First-principles data

Q: What does MACE-MPA-0 (machine-learned potential) give for CdSSeZn in P3m1, no. 156?
A: The heat of formation is -0.65 eV per atom.

Task: estimate the LDA result for a sheet of Cr2Cl3Br3.
Answer: computed band gap 1.50 eV

Task: estimate the GGA-PBE result for a neutral vacant germanium site (Va_Ge) (6-fold site) in Ge2SeSnTe2 in P3m1, no. 156 (supercell size: 24 atoms).
Answer: computed max. energy gap near EF 0.604 eV and computed E_gap (HOMO-LUMO) 0.000 eV

Task: estimate the GGA-PBEsol result for a neutral Nb vacancy (site 2 of 3) in TaNb3N4 in Cm (24-atom cell).
Answer: average DOS within approximately ±0.4 eV of the Fermi level 0.230 states/eV per atom

Task: estimate the LDA result for a sheet of In2SeS in C2/m (1 layer).
Answer: electron affinity χ 4.09 eV

Q: What does GGA-PBE give for a titanium dopant on a gallium site (Ti_Ga) in AlGa2N3 in Immm, no. 71 (1 of 10 replaced) (remark: doubtful: it includes the strain energy of another functional's geometry)?
A: The ΔE_sub is -2.12 eV.

Q: What does GGA-PBEsol give for the (11-20) surface of B2NP in R3m (8.7 Å film)?
A: The E_surf is 0.62 J/m2.

Task: estimate the GGA-PBE result for the (010) surface of PdAuSn8 in C222 (17.4 Å film).
Answer: E_surf 0.34 J/m2

Q: What does HSE06@PBE give for GeO4Sn(110) in I41md, no. 109 (9.2 Å slab)?
A: The computed band gap is 3.38 eV.

Q: What does revPBE give for the (110) surface of SrMg in Pm-3m (17.8 Å film)?
A: The average DOS within approximately ±0.2 eV of the Fermi level is 1.010 states/eV per atom.

Q: What does MACE-MPA-0 (machine-learned potential) give for a neutral vacant oxygen site (Va_O) (site 2 of 8) in Bi4CaCdO12 in Pm, no. 6 (36-atom supercell, referenced to the pure elements)?
A: The E_form is 0.73 eV.

Task: estimate the GGA-PBEsol result for a neutral vacant oxygen site (Va_O) (next to 2 Nb and 1 Ti) in HfNbO8Ti2 in Pmmm, no. 47 (supercell size: 36 atoms).
Answer: average DOS within approximately ±0.4 eV of the Fermi level 0.334 states/eV per atom

Q: What does PBE+D3(BJ) give for a neutral W-on-Nb antisite (site 1 of 2) in Nb2W2SSe7 in P3m1 (48-atom cell, from the pure elements)?
A: The E_form is 0.75 eV.

Task: estimate the GGA-PBEsol result for bcc V(311) (6.8 Å slab).
Answer: average DOS within approximately ±0.2 eV of the Fermi level 1.554 states/eV per atom

Task: estimate the GGA-PBEsol result for a neutral vacant oxygen site (Va_O) (next to 1 Ti) in HfO6Pb2Ti in P4mm, no. 99 (40-atom supercell, referenced to the pure elements).
Answer: E_form 5.03 eV

Task: estimate the GGA-PBEsol result for a cobalt dopant on a platinum site (Co_Pt) in GePt2SiTi2 in P-4m2, no. 115 (1 of 8 replaced) (remark: doubtful).
Answer: net μ_spin per cell 0.426 μ_B and maximum spin magnetic moment on a single atom 0.049 μ_B

Q: What does LAK give for a hydrogen dopant on an oxygen site (H_O) (site 3 of 6) in CdMg2O6Zn3 in P3m1, no. 156 (1 of 18 replaced)?
A: The computed max. energy gap near EF is 0.979 eV and the computed E_gap (HOMO-LUMO) is 0.000 eV.

Q: What does GGA-PBEsol give for Al substituting for Sn in Cu2FeSnS4 in Fmm2 (1 in 4)?
A: The ΔE_sub is -1.63 eV.

Task: estimate the r²SCAN result for Ir2MgSi(110) in Fm-3m, no. 225 (8.4 Å slab).
Answer: average DOS within approximately ±0.2 eV of the Fermi level 0.456 states/eV per atom

Task: estimate the GGA-PBEsol result for a neutral Hf vacancy in HfCoNiSi2 in I-4m2 (25-atom cell).
Answer: average DOS within approximately ±0.4 eV of the Fermi level 0.641 states/eV per atom

Task: estimate the LDA result for a two-dimensional crystal of ClCuTe2 in P21/c, no. 14 (thickness 1 layer).
Answer: me* 1.57 m0

Task: estimate the GGA-PBE result for Al2GaP3(11-20) in P3m1, no. 156 (3.9 Å slab).
Answer: electron affinity χ 3.78 eV

Q: What does GGA-PBEsol give for a neutral vacant hafnium site (Va_Hf) (next to 1 C and 5 N) in CHf4N3 in Cmmm, no. 65 (supercell size: 32 atoms)?
A: The average DOS within approximately ±0.4 eV of the Fermi level is 0.210 states/eV per atom.

Task: estimate the LDA result for orthorhombic AsCr(100) (5.6 Å slab) (remark: doubtful: it includes the strain energy of another functional's geometry).
Answer: E_surf 2.07 J/m2

Task: estimate the GGA-PBEsol result for HfN2Zr in P-6m2, no. 187.
Answer: lowest q = 0 optical phonon frequency ν_opt (minus sign if imaginary) 156.6 1/cm

Task: estimate the HSE06@PBE result for corundum-type Ga2O3(0001) (9.0 Å slab).
Answer: ionization potential 8.23 eV

Q: What does SevenNet-0 (machine-learned potential) give for WTiC2 in P-6m2?
A: The heat of formation is -0.33 eV per atom.

Task: estimate the LDA result for NiO3P in C2/m, no. 12 (remark: not the ground state).
Answer: net spin moment 0.40 μB/atom

Task: estimate the GGA-PBEsol result for neutral antisite platinum on the zirconium sublattice (Pt_Zr) in PtSi2Zr in Pmn21, no. 31 (supercell size: 32 atoms).
Answer: mean radial displacement of the defect's first coordination shell (positive outward) -0.015 Å and maximum displacement of a host atom from its unrelaxed position 0.206 Å

Q: What does GGA-PBE give for HfN3TiZr(010) in Imm2, no. 44 (8.9 Å slab)?
A: The average DOS within approximately ±0.2 eV of the Fermi level is 0.444 states/eV per atom.

Task: estimate the LDA result for BrCl2ISr2 in P-6m2, no. 187.
Answer: me* 0.42 m0

Task: estimate the PET-MAD-S 1.6 (machine-learned potential) result for AuCu5(001) in P2/m, no. 10 (12.8 Å slab).
Answer: E_surf 1.68 J/m2